Computed values

When Al5P2AsSb2 (Imm2, no. 44) is calculated with TASK, the electron effective mass is 0.33 m_0. When In2HfSiO7 (Cm) is calculated with PBEsol, the electron effective mass is 0.41 m_0. When the (101) face of Zn5Pd4Hf (P4/mmm, no. 123) (6.0 Å thin film) is calculated with HSE06, the electronic density of states near the Fermi level (within about 0.2 eV) is 0.401 states/eV per atom. When the (101) face of Ga2HgPo4 (I-42m, no. 121) (16.5 Å thin film) is calculated with r2SCAN, the CBM depth below vacuum is 4.34 eV. We ran r2SCAN on the (001) face of SnIn4Mg4 (I4/mmm, no. 139) (6.6 Å thin film) and found that its surface formation energy is 0.62 J/m2. When the (110) face of Ba4P2O (Cmce, no. 64) (9.7 Å thin film) is calculated with HSE06, the CBM depth below vacuum is 1.33 eV. When the (100) surface of ZrTiSi (P4/nmm) (3.8 Å film) is calculated with PBEsol+DMFT, the largest long-lived d-shell local moment in the paramagnetic state is 0.387 Bohr magnetons, the largest unscreened (instantaneous) d-shell local moment is 1.690 Bohr magnetons and the mass enhancement factor is 1.200. We ran optB86b-vdW on the H_O defect (5-fold site) in γ-Ta2Ba4O9 (P6_3/m, no. 176) (site fraction 1/18) and found that its total spin magnetic moment of the cell is 1 Bohr magnetons and its max. atomic spin moment ms is 0.244 Bohr magnetons. When Sc5Sb2As2S (Imm2, no. 44) is calculated with r2SCAN, the mean separation ⟨d⟩ between antimony and its 6 closest neighbors is 2.854 Å. When the neutral Si_i defect in NiPt3Ca2Si4 (P-4m2, no. 115) (30-atom host supercell) is calculated with r2SCAN, the electronic density of states near the Fermi level (within about 0.4 eV) is 0.379 states/eV per atom. When Cs2CdNiF6 (Fm-3m) is calculated with AM05 (remark: not the ground state), the total magnetic moment per atom is 0.20 μB per atom. When the (110) face of RuMoWV (F-43m, no. 216) (4.3 Å thin film) is calculated with HSE06, the electronic density of states near the Fermi level (within about 0.2 eV) is 0.621 states/eV per atom. We ran r2SCAN on the neutral V_Au defect in CuAuCa2 (P4/mmm, no. 123) (32-atom supercell, referenced to the pure elements) and found that its formation enthalpy is 1.67 eV. We ran PBEsol on a film, in (100) orientation, of Al8Ru (approx. thickness: 13 Å, orientation: {110} (parent cubic basis), substitution: Ga for outermost Al) and found that its mean nearest-neighbour (NN) spacing is 2.670 Å, its vertical distance between the top and bottom atoms is 11.15 Å and its nearest-neighbor distance between a substituted site and the rest of the film is 2.688 Å. We ran r2SCAN on Ir3Nb2Mg (P4/mmm, no. 123) and found that its lattice parameter a is 2.950 Å, its unit-cell parameter c is 10.78 Å, its volumetric mass density is 13.93 g/cc, its mean nearest-neighbour (NN) spacing is 2.729 Å and its shortest nearest-neighbor distance is 2.703 Å. When the Sr_La defect (next to 6 La and 6 Sc) in ScLa2 (R32, no. 155) (site fraction 1/16) is calculated with HSE06, the substitutional energy is 0.64 eV. We ran PBEsol on the neutral V_Pd defect (next to 8 Pd, 2 W and 2 Zn) in ZnPd6W (P4/mmm, no. 123) (32-atom supercell, referenced to the pure elements) and found that its formation enthalpy is 2.10 eV. We ran PET-OMAD-S (machine-learned potential) on the (100) face of Mo3Ta (P4/nmm, no. 129) (9.5 Å thin film) and found that its surface formation energy is 3.57 J/m2. When SnCu2Au (Amm2, no. 38) is calculated with PBEsol, the electronic density of states near the Fermi level (within about 0.4 eV) is 0.277 states/eV per atom. We ran HSEsol on a two-dimensional crystal of GaInCl6 and found that its calculated Eg is 5.54 eV. We ran PBEsol on a neutral Ga vacancy (site 2 of 3) in Ca2Rh3NiGa4 (P-4m2) (30-atom cell, from the pure elements) and found that its formation enthalpy is 2.06 eV. We ran r2SCAN on Al3Cu2NiZr3 (P-62m, no. 189) and found that its lattice parameter a is 6.518 Å, its unit-cell parameter c is 3.977 Å, its volumetric mass density is 6.133 g/cc, its mean nearest-neighbour (NN) spacing is 2.570 Å and its mean separation ⟨d⟩ between copper and its 9 closest neighbors is 2.708 Å. When InMnCsCl6 (P312, no. 149) is calculated with PET-OMat-S (machine-learned potential), the C44 is 5.54 GPa, the polycrystalline Poisson's ratio ν (Hill average) is 0.317, the isotropic aggregate VP is 2.917 km/s, the polycrystalline transverse sound velocity is 1.509 km/s and the Debye temperature ΘD from the average sound velocity is 155.6 K. We ran r2SCAN on Nb3Ta4 (R-3m, no. 166) and found that its formation energy per atom is 0.00 eV atom⁻¹.